| formula | system | method | remark | Cl 2p core-level binding energy shift relative to substitutional Cl on the O site in charge state +1 [eV] | initial-state contribution to the Cl 2p core-level shift relative to substitutional Cl on the O site in charge state +1 [eV] | core-hole screening contribution to the Cl 2p binding-energy shift with respect to substitutional Cl_O with charge +1 [eV] |
|---|---|---|---|---|---|---|
| α-aluminium oxide | complex formed by the O self-interstitial and Cl on the O site, charge -1, atom: Cl with 4 Al at 2.12 to 2.44 Å and 6 O at 2.56 to 2.72 Å, part of the defect | r2SCAN ΔSCF | such values missed their lab check, which had only other elements | -1.03 | -1.01 | -0.02 |